DFT results

Crystal & Case & Theory & Remark & ¹⁷O quadrupole coupling C_Q (eQV_zz/h) [MHz] \\
\hline
amorphous InGaZnO$_4$ quenched at 3 K/ps & O atom (bonded to 1 In, 1 Ga and 2 Zn; to 1 In, 2 Ga and 1 Zn without the defect; 3.66 Å from the defect) at interstitial H (charge -1; as a hydroxyl; nearest metals Ga at 2.4 Å, In at 2.5 Å, Zn at 2.6 Å, In at 2.6 Å and Ga at 3.5 Å) & HSE06 on r2SCAN geometries & such values missed their lab check; a learned potential made the glass; metals trap two of the electrons, and in HSE06 such forms are almost never as stable as charge +1; includes a lasting rearrangement of the glass & -3.91 \\